When the etch step (*O)3Si(OH) + HF(g) + H2O(g) → (*O)2SiF(OH) + *OH + H2O(g) (HF breaking the Si-O back bond, with H2O as the proton's relay) on non-crystalline SiO2 with free OH at an areal density of 1.4 nm⁻² (surface Si with pre-reaction bonds to O of 1.62, 1.63, 1.65 and 1.66 Å, of which the 1.66 Å one breaks, lateral cell area 1.45 nm²) is calculated with transition-state theory on HSE06-D3(BJ)//r²SCAN+rVV10 (remark: r2SCAN+rVV10 missed its lab check on barriers; a lower adsorbed state, with the proton already passed, may exist; one patch of a glass that a learned potential made; one site of one small amorphous model; the surface is metastable, as it has a lower form), the log10 of the rate constant in s⁻¹ for reaction from the adsorbed state at 25 °C is 1.3, the log10 of the rate constant in s⁻¹ for reaction from the adsorbed state at 250 °C is 5.8 and the log10 of the rate constant in s⁻¹ for reaction from the adsorbed state at 600 °C is 8.2. We ran r²SCAN+rVV10 on a surface O atom (bonded to 2 H and Zn; donating 2 H bonds to O; 0.6 Å above the adsorbate-free surface's top heavy atom) beside reacted acetylacetone (enol) (split into C5H7O2 (on Zn) and H (on O)) on hydroxyl-terminated wurtzite ZnO(0001) with bridging OH at a surface density of 5.6 nm⁻² (areal coverage of 0.92 per square nanometer) (remark: the slab has an unscreened polarization field; other products may be lower) and found that its shortest O–H bond length is 0.98 angstrom, its largest bond length d(O–H) is 1.00 angstrom, its internuclear distance of the oxygen-zinc bond is 2.06 angstrom and its minimum d(H···A) for hydrogen bonds donated to O is 1.67 angstrom. We ran DFT-r2SCAN on V_N near the Si3N4/GaN interface on the polar faces of GaN (1.4 Å into amorphous Si3N4 from interface 2 (N face, (000-1), of GaN), site bonded to 3 Si, EF at the GaN VBM, relative to N2 molecules) (remark: one site in one model; not converged with the cell's size; not checked against measurements) and found that its formation energy of the -1 charge state is 5.05 eV. When the reaction TaCl5(g) + 9 SiH2I2(g) → TaSi2(s) + 9/2 SiI4(g) + 5/2 SiCl2(g) + 9 H2(g) is calculated with ωB97M(2) with measured sublimation enthalpies and rev-vdW-DF2's formation energy of the solid (remark: the same calculation in ωB97M-V missed its lab check), the enthalpy change of the reaction at 298 K is 1.88 eV. When Si on Hf's site next to interstitial Cu in monoclinic HfO2 [P21/c] (charge -1, C1 symmetry, local vibrational mode: the 2nd highest of 2, mainly a stretch of O-Si) is calculated with RPBE at r²SCAN's lattice (remark: its lab check passed, but had no case like this; may lie within the host's longitudinal optical band), the harmonic wavenumber is 816 cm^-1. When O on N's site next to interstitial H in wurtzite AlN [P63mc] (charge 0, Cs symmetry, local vibrational mode: the 2nd highest of 3) is calculated with HSE06 at r²SCAN's lattice, the harmonic wavenumber is 1510 cm^-1. We ran LAK on r²SCAN geometries on an In atom (neighbours O at 2.15, 2.17, 2.23 and 2.25 Å; nearest metal Ga at 2.96 Å; 3.87 Å from the defect) with the most spin in its sphere at an O vacancy holding one H (charge 0; as H on metal; the missing O was bonded to 2 In and 1 Ga; nearest metals Ga at 2.1 Å, Ga at 2.3 Å, In at 2.5 Å, In at 2.7 Å and In at 3.4 Å) in a-InGaZnO4 (remark: a learned potential made the glass; it may ionize in a larger cell; this form is never the stable one in HSE06) and found that its s contribution to the local spin moment in the PAW sphere is 0.218 electrons, its p-electron spin moment of the atom within its PAW sphere is 0.053 electrons and its l = 2 spin population in the atom's PAW augmentation sphere is -0.007 electrons. When an isolated neutral He–Tl atom pair (lowest state found, V(r)/(Z_1Z_2e²/4πε_0r)) is calculated with scalar-relativistic r²SCAN (remark: not checked against measurements; lacks spin-orbit coupling, which matters here), the Coulomb screening function at an internuclear distance of 1.2 Å is 0.00631, the Coulomb screening function at an internuclear distance of 1.3 Å is 0.00466, the Coulomb screening function at an internuclear distance of 1.4 Å is 0.00346, the Coulomb screening function at an internuclear distance of 1.5 Å is 0.00258, the Coulomb screening function at an internuclear distance of 1.6 Å is 0.00193 and the Coulomb screening function at an internuclear distance of 1.8 Å is 0.00107.